Calculated properties

Formula & Case & Method & Remark & Ru 3d5/2 XPS peak position on a Fermi-referenced binding-energy scale calibrated with one measured line [eV] & Ru 3d5/2 CLS relative to the substrate component [eV] \\
\hline
clean Ru(0001) surface & surface Ru atom (bonded to 9 Ru, and to Ga and Cl of the adsorbate; 0.1 Å above the adsorbate-free surface's top heavy atom; one of 3 alike) beside intact adsorbed GaCl3, coverage 0.99 per nm² & PBEsol ΔSCF on r2SCAN+rVV10 geometries & its lab check passed, but had no case like this; at best metastable, as a reacted form is lower & 279.70 & -0.30 \\